Simulation summary

With derived from AMSET without the carriers' screening of phonons (r²SCAN's bands fitted to HSE06's, with spin-orbit coupling), and from the phonons' Boltzmann equation (r²SCAN), we obtain for BaTa2Se4 (Pbcm) (temperature: 300) a p-type zT_max at 600 K with κ_lat extrapolated from 300 K of 0.4.
With derived from AMSET without the carriers' screening of phonons (r²SCAN's bands fitted to HSE06's, with spin-orbit coupling), and from the phonons' Boltzmann equation (r²SCAN+U), we obtain for Bi2NiO4 (P4/ncc) (temperature: 300) a p-type zT_max at 600 K with κ_lat extrapolated from 300 K of 0.12.